Simulation summary

When Au$_2$Sr$_3$Ba$_2$O$_8$ (No. 42) is calculated with PBEsol, the E$_{mix}$ (ref. Ba$_5$Au$_2$O$_8$ and Sr$_5$Au$_2$O$_8$, both I4/mmm) is -0.514 meV per atom.